compound & symmetry & theory & E_form [eV/atom] \\
\hline
IrPt5 & C2/m, No. 12 & r²SCAN & 0.0 \\
CuRh3Sb4Sr2 & P-4m2, No. 115 & r²SCAN & -0.7 \\
CaLa2Ga & Cmcm & r²SCAN & -0.3 \\
Cu4MnZn5 & P4/mmm, No. 123 & r²SCAN & -0.1 \\
La3SiN3Se2 & R-3 & r²SCAN & -1.9 \\
ClFLi & P-1, No. 2 & r2SCAN+rVV10 & -2.1 \\
La2Ni4PdSb3 & P-4m2, No. 115 & r²SCAN & -0.7 \\
Ca2O6TaTl & R3, No. 146 & r²SCAN & -2.7 \\
Li2MnNpO6 & P1, No. 1 & r2SCAN+U & -2.3 \\
Zr2FeCu & P4/mmm & r²SCAN & -0.1 \\
C16H12ClNOS & P-1 & r2SCAN+rVV10 & -0.1 \\
Al4Au3InSr2 & P-4m2, No. 115 & r²SCAN & -0.6 \\